First-principles data

a 4-atom rhodium cluster supported on bare β-Si₃N₄(0001) (most stable structure located, not reacted with the substrate) was studied in r2SCAN+rVV10 (remark: this method missed its lab check; the surface is metastable, as it has a lower form), where its energy per atom to break the cluster up completely into isolated adatoms on the surface equals 0.10 eV, its E_f/atom, referenced to the bulk metal equals 0.64 eV, its binding energy per atom relative to free atoms (positive = bound) equals 5.14 eV and its E_frag (2 + 2 atoms, fragments adsorbed) equals -0.11 eV.